DFT results

r²SCAN+rVV10 run on AgAl2PdTa2 [C2/m, No. 12], on the lattice of Ta2CuPdAl2 finished: D(E) averaged from about 0.2 eV below to about 0.2 eV above E_F = 0.550 states/eV per atom
r²SCAN+SOC run on GeSiSn3 [R3m, No. 160] (remark: doubtful: it includes the strain energy of another functional's geometry) finished: E_f = 0.1 eV per atom